Task: estimate the r2SCAN+rVV10 result for the etch step (*Si)(*SiH)SiF2 + HF(g) → (*Si)SiF3 + *SiH2 (HF breaking the Si-Si chain bond; once the site has reacted with 1 HF) on Si(110), with one H on each top Si atom (1.25 nm² cell) (remark: its k-points omit Γ, so the gap may be too wide).
Answer: calculated E$_{gap}$ (thin slab, incl. surface states, before reaction) 2.05 eV, calculated E$_{g}$ of the thin slab at the TS, surface states included 1.97 eV and calculated thin-slab energy gap with the products still on the surface, taking surface states into account 2.01 eV

Task: estimate the HSE06-D3(BJ)//r2SCAN+rVV10 result for the etch step (*O)3SiBr + HF(g) → (*O)2SiBrF + *OH (HF breaking the Si-O back bond) on α-cristobalite SiO$_{2}$(101) at a single-silanol coverage of 4.9 groups/nm² (in-plane cell area of 1.63 nm²).
Answer: calculated E$_{gap}$ (thin slab, incl. surface states, before reaction) 7.19 eV, E$_{HOMO}$ (slab, before reaction, vs. vacuum) -8.63 eV, lowest unoccupied level of the slab relative to the vacuum level before reaction -1.44 eV and calculated thin-slab energy gap with the products still on the surface, taking surface states into account 7.27 eV

Task: estimate the HSE06-D3(BJ)//r2SCAN+rVV10 result for the etch step (*N)SiF3 + MeOH(g) → *NH + SiF3(OCH3)(g) (MeOH breaking the last Si-N back bond; once the site has reacted with 2 HF; the site also has a dative bond) on NH$_{2}$/NH-terminated β-Si$_{3}$N$_{4}$(0001) (6.0 NH$_{2}$/nm², 6.0 NH/nm²) (in-plane cell area of 1.50 nm²) (remark: the reference surface relaxed to a lower form).
Answer: calculated E$_{gap}$ (thin slab, incl. surface states, before reaction) 4.61 eV, E$_{HOMO}$ (slab, before reaction, vs. vacuum) -5.58 eV, lowest unoccupied level of the slab relative to the vacuum level before reaction -0.98 eV, calculated gap between the highest occupied and lowest unoccupied levels of the thin slab, surface states included, after the step and loss of any gaseous product 4.16 eV, top of the slab's occupied states relative to vacuum at the end of the step, with any evolved gas removed -4.89 eV and lowest unoccupied orbital energy ε$_{LUMO}$ of the slab relative to E$_{vac}$ (post-step, any volatile product removed) -0.72 eV